1. freestanding (001)-oriented antipolar Pbca HfO2 thin film with a thickness of 6 cation layers, 2 adsorbed H2O per face per 52 Å² surface unit cell, indices based on a 10.0 × 5.2 × 5.0 Å unit cell: one-shot HSE06 on r2SCAN+rVV10 orbitals and geometries (remark: not checked against measurements) energy relative to the bulk monoclinic (P21/c) phase and free H2O at 0 K 246.4 meV per cation, energy of the crystal that it was cut from relative to the bulk monoclinic (P21/c) phase 56.9 meV per cation
2. vacuum-separated ZrO2 (100) slab containing 6 cation layers and constructed from the monoclinic structure (space group P21/c), adsorbate density 3 H2O/28 Å² on each face: HSE06 on r2SCAN+rVV10 geometries (remark: not checked against measurements) energy relative to the bulk monoclinic (P21/c) phase and free H2O at 0 K -71.9 meV per cation
3. vacuum-separated Hf0.5Zr0.5O2 (111) slab containing 5 cation layers and constructed from the monoclinic structure (space group P21/c), Hf/Zr alternating plane by plane, after adsorption of 6 H2O per side per 49 Å² cell: r2SCAN on r2SCAN+rVV10 geometries (remark: not checked against measurements) energy relative to the bulk monoclinic (P21/c) phase and free H2O at 0 K -193.3 meV per cation